Computed values

Formula  Symmetry  Case  Theory  Electron affinity [eV]
Ba2InO3Cl  P4/nmm, #129  (100) facet, 4.2 Å slab  vdW-DF  3.03
rocksalt SrPo  -  (110) facet, 11.9 Å slab  GGA-PBEsol  2.93